DFT results

| Crystal | Symmetry | Method | Adsorption energy of intact H₂O from a machine-learned potential, with geometries optimized by the same potential [eV] |
|---|---|---|---|
| monoclinic Ti₄TaIr (010) | C2/m | PET-MAD | -0.91 |
| monoclinic Ti₃V₃Ge₅ (010) | C2/m | PET-MAD | -1.05 |